First-principles data

formula	space group	case	theory	remark	bulk modulus [GPa]
V-Cr compound V₃Cr₂	R-3m	-	SevenNet-l3i5 (machine-learned potential)	-	216
Fe-Co-Ni compound FeCoNi₅	Imm2	-	SevenNet-0 (machine-learned potential)	-	178
Zn₅Hg₃S₆Te₂	P3m1	-	Stillinger-Weber (force field)	-	89
SrCa₃O₄ (strontium calcium oxide)	Pm-3m	-	SevenNet-l3i5 (machine-learned potential)	-	98
Cd-Sc-Zr compound CdSc₂Zr	P4/mmm	-	SevenNet-l3i5 (machine-learned potential)	-	51
Al₂TeS₄	C2/m	same cell size and shape as In₂TeS₄	PET-OMat-S+D3(BJ) (machine-learned potential)	-	7
Y2Cr2B3	C2/m	-	PET-OMat-S (machine-learned potential)	-	106
Ti-Pt-Al compound TiPt₂Al	P4/mmm	same cell size and shape as TiCu₂Al	EAM (force field)	doubtful: it relaxed to a cell whose proportions differ from the given one's by over 8%	229
Ti-Cr-Mo-Pt compound Ti₄CrMoPt₂	P4/mmm	same cell size and shape as Ti₄CrMoCo₂	PET-OMat-S (machine-learned potential)	-	252
ZnMg₃Se₃Te	Pmm2	same cell size and shape as Cd₃ZnSe₃Te	DFT-PBEsol	-	39
Ta-Co-Zn compound TaCo₅Zn₄	P4/mmm	same cell size and shape as TaPd₅Zn₄	DFT-r2SCAN	-	65
MgK₂GeS₄	I-42m	-	BLYP+D3	-	25